ordered Mg$_{0.25}$Cd$_{0.75}$B$_{2}$ in P6/mmm / HSE06 hybrid DFT (remark: doubtful: it includes the strain energy of another functional's geometry) / excess enthalpy over a mechanical mixture of P6/mmm MgB$_{2}$ and P6/mmm CdB$_{2}$ 7.586 meV atom⁻¹